First-principles data

Within r2SCAN+rVV10 on r2SCAN geometries, one impact of a neutral 75 eV Ar atom on Cl-terminated Si(100)-(2×1) (one Cl per dimer atom) (polar angle 0°, aim 0.1 Å from highest Si, trajectory clearing Cl at 1.9 Å above the top by 0.75 Å and Si at the top by 0.10 Å, T_slab = 0 K) (remark: not checked against measurements; not converged with the k-mesh; a longer run might end differently; one trajectory, not a mean) is found to have a post-impact energy of the relaxed slab and all species leaving it, kinetic energy excluded, with respect to the original slab and the isolated projectile of 11.12 eV.